Simulation summary

DFT-r2SCAN run on rhombohedral Li8Pb3 (R-3m), neutral vacant Pb site (VPb), Pb-rich growth conditions, 6c site at fractional coordinates (0, 0, 0.45) finished: formation energy of the unrelaxed defect = 1.80 eV
DFT-r2SCAN run on orthorhombic IrAg2Zn3 (Cmmm), neutral vacant Ir site (VIr), at the Ir-rich extreme finished: formation energy of the unrelaxed defect = 1.20 eV, ΔM_tot = 0.0 μB
r2SCAN+U run on tetragonal Co2O(PO4) (I4_1/amd), neutral vacant P site (VP), at the P-rich extreme (remark: Another defect let the crystal relax to a form that is 17 meV per atom lower, so the crystal is unstable at 0 K, and these numbers are for the undistorted form) finished: formation energy of the unrelaxed defect = 15.63 eV, ΔM_tot = 0.8 μB
DFT-r2SCAN run on orthorhombic Y2Cu2O5 (Pna2_1), neutral vacant O site (VO), 4a position, fractional coordinates 0.12, 0.35, 0.16, oxygen-rich environment finished: formation energy of the unrelaxed defect = 3.80 eV, ΔM_tot = 2 μB
r2SCAN+rVV10 run on monoclinic In6Se7 (P2_1/m), neutral vacant In site (VIn), Wyckoff position 2e at (0.47, 0.25, 0.77), In-rich limit finished: formation energy of the unrelaxed defect = 0.88 eV, ΔM_tot = 0.0 μB
DFT-r2SCAN run on LaYO3 (Ibca), neutral La vacancy, site 8d at 0.25 0.22 0, La-rich finished: formation energy of the unrelaxed defect = 14.77 eV, ΔM_tot = 1 μB
DFT-r2SCAN run on trigonal zinc sulfide (P3m1), neutral vacant Zn site (VZn), 1c site (2/3, 1/3, 0.3), Zn-rich conditions finished: formation energy of the unrelaxed defect = 4.79 eV
r2SCAN+rVV10 run on tetragonal barium triselenide (P-42_1m), neutral vacant Ba site (VBa), at the Ba-rich extreme finished: formation energy of the unrelaxed defect = 7.06 eV, ΔM_tot = 0.0 μB
DFT-r2SCAN run on orthorhombic NbPtSi (Pnma), neutral vacant Si site (VSi), at the Si-rich extreme finished: formation energy of the unrelaxed defect = 2.57 eV, ΔM_tot = 0.0 μB
DFT-r2SCAN run on monoclinic Cu2Nb8O21 (C2/m), neutral vacant O site (VO), O-rich chemical potentials, position 8j, (x, y, z) = (0.23, 0.32, 0.89) finished: formation energy of the unrelaxed defect = 4.90 eV, ΔM_tot = 0.0 μB
DFT-r2SCAN run on orthorhombic TiCoSi (Pnma), neutral vacant Si site (VSi), at the Si-rich extreme finished: formation energy of the unrelaxed defect = 4.45 eV, ΔM_tot = -3.7 μB
DFT-r2SCAN run on cubic ScPdPtGa (F-43m), neutral vacant Pd site (VPd), at the Pd-rich extreme finished: formation energy of the unrelaxed defect = 0.86 eV, ΔM_tot = 0.0 μB